Simulation summary

non-crystalline InGaZnO$_4$ carrying 6.9 OH per nm² of surface, C atom (in a molecule with no bond to the surface; bonded to 2 H and 2 C; one of 2 alike) of intact adsorbed Ru(EtCp)2, coverage 0.86 per nm² by PBEsol ΔSCF on r²SCAN+rVV10 geometries (remark: its lab check passed, but had no case like this; one small patch, and a learned potential made the glass; the surface is metastable, as it has a lower form) → E$_B$(C 1s) (adsorbate-free surface E$_{vac}$ = 0, calibrated to one experimental line) 290.03 eV
hydroxyl-covered monoclinic ZrO$_2$($\bar{1}$11) with a bridging OH density of 4.5 × 10¹⁴ cm⁻², C atom (bonded to 2 O and C) of intact adsorbed acetic acid, coverage 0.75 per nm² by PBEsol ΔSCF on r²SCAN+rVV10 geometries (remark: its lab check passed, but had no case like this; at best metastable, as a reacted form is lower; a bond of the surface opens; less sure, as electrons probably drifted into a level that the hole pulls down) → E$_B$(C 1s) (adsorbate-free surface E$_{vac}$ = 0, calibrated to one experimental line) 293.59 eV